Computed values

| formula | symmetry | system | functional | remark | site spin magnetisation (Voronoi-cell integration) [electrons] |
|---|---|---|---|---|---|
| monoclinic HfO₂ | #14 | aluminum–scandium defect pair (Al_Hf–Sc_Hf), charge -1, spin 1/2, about C1 symmetry, nucleus: Hf with 7 O at 2.07 to 2.22 Å, 3.14 Å from the atom with the most spin | DD-PBE0 on HSE06 geometries | this charge is never the stable one | -0.004 |
| baddeleyite (ZrO₂) | - | hafnium–yttrium defect pair (Hf_Zr–Y_Zr), charge +1, spin 1, about C1 symmetry, nucleus: Y with 7 O at 2.17 to 2.37 Å, part of the defect, 2.37 Å from the atom with the most spin | r2SCAN on HSE06 geometries | - | -0.007 |
| 4H-SiC | - | pair made of magnesium at the silicon position and vanadium at the silicon position, 4H polytype, charge -2, spin 1/2, on the quasi-cubic site of Si and the quasi-cubic site of Si, about C1 symmetry, nucleus: Si with 4 C at 1.81 to 1.91 Å, 3.1 Å from the atom with the most spin | DD-PBE0 on HSE06 geometries | - | 0.007 |
| zircon-type HfSiO₄ | - | tin at the hafnium position (Sn_Hf), charge +1, spin 1/2, about C1 symmetry, nucleus: Sn with 7 O at 2.04 to 2.22 Å, part of the defect, 2.81 Å from the atom with the most spin | DD-PBE0 on HSE06 geometries | - | -0.002 |